* F4 Ga2 O4 S1 (#23): r2SCAN0 volume 10.7 Å³ per atom
* MgVNi2Sb2 (I-42d): PBE volume 17.8 Å³ per atom
* B2 Mn1 Mo1 (#109): r²SCAN volume 9.6 Å³ per atom
* F5 H1 O1 P2 (#11): r2SCAN+rVV10 volume 14.2 Å³ per atom